Computed values

Task: estimate the HSE06 hybrid DFT result for Rb₃VO₄ (#114).
Answer: calculated band gap 5.56 eV

Task: estimate the r2SCAN+rVV10 result for Rb₂AgAsSe₄ (#121).
Answer: calculated band gap 0.97 eV

Q: What does GW (G0W0@r2SCAN) give for NaLi₅O₃ (#38) (start: r²SCAN)?
A: The calculated band gap is 7.04 eV.

Q: What does DFT (PBE) give for LaMgPtSn (F-43m)?
A: The calculated band gap is 0.00 eV.

Task: estimate the r2SCAN+U result for Rb2CuTi2F12 (P21).
Answer: calculated band gap 1.56 eV

Q: What does HSE06 hybrid DFT give for AgCuSe (#12)?
A: The calculated band gap is 0.00 eV.

Task: estimate the DFT (PBE) result for Pr₂Si₄N₇ (#216) (remark: 4f levels left out).
Answer: calculated band gap 0.00 eV

Task: estimate the HSE06 hybrid DFT result for CsAg₃Te₂ (#12).
Answer: calculated band gap 1.07 eV

Q: What does HSE06 hybrid DFT give for AlV₂BO₈ (#82)?
A: The calculated band gap is 4.79 eV.

Q: What does HSE06 hybrid DFT give for trigonal GeSb₄Te₇?
A: The calculated band gap is 0.40 eV.
Experimentally, GeSb4Te7 (amorphous) has an optical gap of 0.5 eV (film, optical transmission).

Q: What does HSE06 hybrid DFT give for GaGeTe (R-3m)?
A: The calculated band gap is 0.87 eV.

Task: estimate the HSE06 hybrid DFT result for MgB₄C₂N₂ (#18).
Answer: calculated band gap 2.43 eV